DFT results

UMn6Ge6 in Immm
functional: DFT (r2SCAN)
theoretical density: 8.67 g cm⁻³
energy relative to competing phases: 53 meV atom⁻¹
E_coh: 3.90 eV/atom
Fermi-level density of states: 0.61 per eV per atom

BiCl6Tb in Amm2
functional: r²SCAN+rVV10
theoretical density: 4.96 g cm⁻³
energy relative to competing phases: 2 meV atom⁻¹

CrS3Si in R-3
functional: r²SCAN+rVV10
theoretical density: 3.10 g cm⁻³
energy relative to competing phases: 25 meV atom⁻¹
E_coh: 4.40 eV/atom

LaGaAl3 in I4mm
functional: DFT (r2SCAN)
theoretical density: 4.65 g cm⁻³
energy relative to competing phases: -2 meV atom⁻¹
E_coh: 3.98 eV/atom
Fermi-level density of states: 0.50 per eV per atom

NaPd2Te3 in P-3m1
functional: r²SCAN+rVV10
theoretical density: 6.55 g cm⁻³
energy relative to competing phases: 39 meV atom⁻¹
E_coh: 3.43 eV/atom
Fermi-level density of states: 0.03 per eV per atom

SSb2Se2 in R-3m
functional: rev-vdW-DF2
theoretical density: 5.51 g cm⁻³
energy relative to competing phases: -2 meV atom⁻¹

CMg2Ni4 in I41/amd
functional: DFT (r2SCAN)
theoretical density: 6.05 g cm⁻³
energy relative to competing phases: 40 meV atom⁻¹
E_coh: 4.36 eV/atom
Fermi-level density of states: 0.53 per eV per atom

PdSiSe3 in C2/m
functional: DFT (r2SCAN)
theoretical density: 4.82 g cm⁻³
energy relative to competing phases: -5 meV atom⁻¹
E_coh: 3.75 eV/atom

rubidium carbonate in P21/c
functional: DFT (r2SCAN)
theoretical density: 3.56 g cm⁻³
energy relative to competing phases: -289 meV atom⁻¹
E_coh: 4.82 eV/atom
lab value: density = 3.468 g/cm³

Mg7O24Si8 in C2/m
functional: DFT (r2SCAN)
theoretical density: 2.86 g cm⁻³
energy relative to competing phases: 50 meV atom⁻¹
E_coh: 5.95 eV/atom

Al18In17P36Sn in Pm
functional: r²SCANh
theoretical density: 3.70 g cm⁻³
energy relative to competing phases: 31 meV atom⁻¹

MoOsZn4 in F-43m
functional: DFT (r2SCAN)
theoretical density: 11.35 g cm⁻³
energy relative to competing phases: 207 meV atom⁻¹
E_coh: 3.14 eV/atom
Fermi-level density of states: 0.56 per eV per atom

Ag2MgSiTe4 in I-4
functional: r²SCAN+rVV10
theoretical density: 5.26 g cm⁻³
energy relative to competing phases: 18 meV atom⁻¹
E_coh: 3.18 eV/atom

Sb4V3 in C2/m
functional: DFT (PBEsol)
theoretical density: 7.68 g cm⁻³
energy relative to competing phases: 45 meV atom⁻¹
Fermi-level density of states: 0.47 per eV per atom

BeHg3S4 in I-42m
functional: DFT (PBEsol)
theoretical density: 7.02 g cm⁻³
energy relative to competing phases: 27 meV atom⁻¹

Co2PdTa4Se12 in C2/m
functional: r²SCAN+rVV10
theoretical density: 7.75 g cm⁻³
E_coh: 4.99 eV/atom
Fermi-level density of states: 0.05 per eV per atom

Ge2InY2 in P4/mbm
functional: DFT (r2SCAN)
theoretical density: 6.38 g cm⁻³
energy relative to competing phases: -1 meV atom⁻¹
E_coh: 4.49 eV/atom
Fermi-level density of states: 0.45 per eV per atom

OSiZr3 in Cmcm
functional: DFT (r2SCAN)
theoretical density: 6.40 g cm⁻³
energy relative to competing phases: 18 meV atom⁻¹
E_coh: 6.56 eV/atom
Fermi-level density of states: 0.32 per eV per atom

L21 GaIr2Mn
functional: DFT (r2SCAN)
theoretical density: 15.25 g cm⁻³
energy relative to competing phases: -15 meV atom⁻¹
E_coh: 5.58 eV/atom
Fermi-level density of states: 0.43 per eV per atom

Al2CuLiS4 in I-4
functional: DFT (r2SCAN)
theoretical density: 2.77 g cm⁻³
energy relative to competing phases: 6 meV atom⁻¹
E_coh: 4.27 eV/atom

strontium aluminosilicate in P-3c1
functional: DFT (r2SCAN)
theoretical density: 3.04 g cm⁻³
energy relative to competing phases: 8 meV atom⁻¹
E_coh: 6.42 eV/atom
lab value: SrAl2Si2O8 (triclinic, P-1): density = 3.12 g/cm³

CeRuTm in Pnma
functional: DFT (r2SCAN)
theoretical density: 9.33 g cm⁻³
energy relative to competing phases: -46 meV atom⁻¹
Fermi-level density of states: 1.10 per eV per atom

Ge2MnSe4 in R-3m
functional: r²SCAN+rVV10
theoretical density: 5.62 g cm⁻³
energy relative to competing phases: 32 meV atom⁻¹
E_coh: 3.63 eV/atom
Fermi-level density of states: 0.25 per eV per atom

Nb in Im-3m
functional: DFT (PBEsol)
theoretical density: 8.82 g cm⁻³
energy relative to competing phases: 0 meV atom⁻¹
Fermi-level density of states: 1.44 per eV per atom
lab value: density = 8.57 g/cm³ (cubic, 298 K)